Computed values

[vdW-DF-cx] TiMoSi2 (P2_1/m), (110) surface plane, t_film = 9.2 Å: electron work function = 3.86 eV
[PBEsol] PbSn4 (I-4m2), (100) surface plane, t_film = 4.7 Å: electron work function = 4.11 eV
[PBEsol] L10 CoPt (P4/mmm), (110) surface plane, t_film = 5.6 Å: electron work function = 5.27 eV
[PBEsol] B3As2Sb (P3m1), (11-20) surface plane, t_film = 5.2 Å: electron work function = 5.32 eV
[LDA] CeTe (Pm-3m), (110) surface plane, t_film = 5.3 Å: electron work function = 3.09 eV
[PBEsol] TiNbC2 (R-3m), (10-10) surface plane, t_film = 3.6 Å: electron work function = 3.66 eV
[PBEsol] Pd2GeSi (P2_1/m), (010) surface plane, t_film = 3.5 Å: electron work function = 4.64 eV
[PBE] PdSe (P6_3/mmc), (11-20) surface plane, t_film = 3.8 Å: electron work function = 4.66 eV
[PBE] CrB-type CaSi (Cmcm), (001) surface plane, t_film = 3.9 Å: electron work function = 2.81 eV
[PBE+D3(BJ)] CuO (P42/mmc), (101) surface, 5.1 Å film: electron work function = 5.61 eV [measured: CuO (C2/c): work function = 5.34 eV (photoemission)]
[r2SCAN] W2MoSi6 (C222), (001) surface, 19.8 Å film: electron work function = 4.12 eV
[PBE] MoN (P63/mmc), (10-10) surface, 7.4 Å film: electron work function = 4.72 eV [measured: MoN (phase not stated): work function = 5.33 eV (capacitor top electrode material)]
[vdW-DF-cx] Ti, (0001) film, about 12 Å thick: electron work function = 4.62 eV
[PBE] IrO2 (P4_2/mnm), (100) surface plane, t_film = 6.8 Å: electron work function = 6.22 eV
[PBE] TiNbGeSi3 (C2), (100) surface plane, t_film = 4.2 Å: electron work function = 4.45 eV
[PBEsol] Pd, (311) surface plane, t_film = 10.5 Å: electron work function = 5.04 eV [measured: Pd (Fm-3m): work function = 5.12 eV (given as minus the chemical potential of the bulk metal)]